Simulation summary

Ti₂CAs(112̄0) surface [#166], t_film = 4.8 Å; DFT (r2SCAN); γ_surf 2.0 J/m^2
Ti-Ir-Co compound Ti₄IrCo [#123], (110) facet, t_film = 8.5 Å; DFT-PBEsol; γ_surf 2.3 J/m^2
cesium magnesium thallium chloride CsMgTlCl₆ [#149], (112̄0) facet, t_film = 13.3 Å; DFT (r2SCAN); γ_surf 0.2 J/m^2
Ba-Mg-Ag-Ga compound BaMg₂Ag₂Ga₂ [#166], (101̄1) facet, t_film = 3.9 Å; DFT-PBEsol; γ_surf 0.9 J/m^2